First-principles data

MgZn3Te4 (P-43m), +3% biaxial strain in the (110) plane, other dimensions held
functional: PBEsol
remark: doubtful
ε(0): 11.6

Rb2AsOF5 (I4mm), -1% biaxial strain in the (110) plane
functional: r2SCAN
ε(0): 4.8